Simulation summary

formula	symmetry	system	method	remark	result
PtSe2	R-3m	at 300 K	r2SCAN+rVV10	-	100 × F_cubic/F_harmonic at classical thermal displacements 14; 100 × τ_4ph⁻¹/τ_total⁻¹ for heat-carrying modes 5; tunnelling contribution as a percentage of thermal conductivity 0.00
scheelite-type NaTcO4	I41/a	conduction-band electrons	HSE06 + SOC	-	S (900 K, doping 1e+18 cm⁻³) -759 μV/K; S (900 K, doping 1e+19 cm⁻³) -561 μV/K; S (900 K, doping 1e+20 cm⁻³) -363 μV/K; S (900 K, doping 1e+21 cm⁻³) -175 μV/K
GeSeS	Pmm2	temperature: 300 K	r2SCAN+rVV10	-	median heat-carrier MFP 37 nm; median group velocity of heat-carrying phonons 3.6 km s⁻¹; τ_median of heat-conducting phonons 11 ps
Mn(CO3)(SO4)	P21/m	-	r2SCAN+U+rVV10	has imaginary modes; without LO-TO splitting	maximum zone-center phonon frequency (no LO-TO splitting) 1766 cm^-1